LaGd₂Mg₃Pd₂Au in Amm2 was studied in DFT (r2SCAN), where its average Bader volume of La equals 24.1 Å³, its average Bader volume of Gd equals 20.5 Å³, its average Bader volume of Mg equals 8.6 Å³, its average Bader volume of Pd equals 36.1 Å³ and its average Bader volume of Au equals 43.7 Å³.